DFT results

Calculations on HfSiTe (P4/nmm, #129) with LDA+SOC yield a density of states within about 0.2 eV of the Fermi level of 0.178 states/eV per atom.